InSb-IV in Cmcm, Sn substituting for Sb (6-fold site), 1 in 12 / DFT (LDA) (remark: doubtful) / density of states within about 0.4 eV of the Fermi energy 0.387 states/eV per atom
ScZrN₂ in No. 123 / rMS-RPBEl (remark: doubtful) / density of states within about 0.4 eV of the Fermi energy 0.225 states/eV per atom
Ru₅Ir₆Co in No. 71 / DFT (PBEsol) / density of states within about 0.4 eV of the Fermi energy 1.002 states/eV per atom / spin polarisation in the vicinity of the Fermi level -1.15 % / GH 234.9 GPa / Young's modulus (Voigt–Reuss–Hill average) 575.8 GPa / maximum atom-resolved spin moment 0.473 Bohr magnetons / Voigt-Reuss-Hill Poisson ratio ν_VRH 0.226
BaSrScTiO₆ in No. 216 / AM05 / density of states within about 0.4 eV of the Fermi energy 0.610 states/eV per atom
MgSc2In in Pmmm, neutral Mg interstitial, 32-atom cell / DFT (r2SCAN) / density of states within about 0.4 eV of the Fermi energy 0.789 states/eV per atom
RuWO₅ in No. 38, N_O defect (next to 1 Ru and 2 W), with 10% nitrogen and -0.75% equibiaxial strain parallel to (100) in the ordered crystal's frame / DFT (LDA) / density of states within about 0.4 eV of the Fermi energy 0.380 states/eV per atom
FeNiAs in No. 189 / DFT (PBEsol) (remark: not the ground state) / density of states within about 0.4 eV of the Fermi energy 0.804 states/eV per atom / spin polarisation in the vicinity of the Fermi level -51.52 % / maximum atom-resolved spin moment 1.536 Bohr magnetons
Mg3ZnIn2 in P4/mmm, neutral In vacancy, 24-atom cell / BLYP / density of states within about 0.4 eV of the Fermi energy 0.401 states/eV per atom
Ca₄Cu in No. 114, Zn_Cu defect, x_Zn = 25% / optB86b-vdW / density of states within about 0.4 eV of the Fermi energy 0.971 states/eV per atom
CaRuBi₂O₈ in No. 10, V_Bi⁰ defect, simulation box of 24 atoms / HSE12+SOC / density of states within about 0.4 eV of the Fermi energy 0.152 states/eV per atom
Ba₃YSb₂O₉ in No. 164, V_O⁰ defect (next to 2 Sb), simulation box of 30 atoms / hybrid DFT (HSE06) / density of states within about 0.4 eV of the Fermi energy 0.054 states/eV per atom
SrPt₂ZnIn in No. 119 / vdW-DF3-opt1 / density of states within about 0.4 eV of the Fermi energy 0.435 states/eV per atom
Hf₃ZrBi₂P₂ in No. 156, Ta_Zr defect, 1/4 substitution / DFT (r2SCAN) / density of states within about 0.4 eV of the Fermi energy 0.267 states/eV per atom
FeRh₆Pt in No. 123, Ni_Fe defect, 1/4 substitution / DFT (PBEsol) / density of states within about 0.4 eV of the Fermi energy 1.356 states/eV per atom / spin polarisation in the vicinity of the Fermi level 3.96 % / total spin magnetic moment of the cell 2.4 Bohr magnetons / maximum atom-resolved spin moment 2.813 Bohr magnetons
SrPdMnGe₂ in No. 119, Mn_Pd⁰ defect, simulation box of 25 atoms / DFT (PBEsol) (remark: doubtful) / density of states within about 0.4 eV of the Fermi energy 0.561 states/eV per atom / maximum atom-resolved spin moment 3.157 Bohr magnetons
Nb₂Mo₆CN₇ in No. 156, P_N defect (site 6 of 7), x_P = 14.3% / hybrid DFT (HSE06) / density of states within about 0.4 eV of the Fermi energy 0.296 states/eV per atom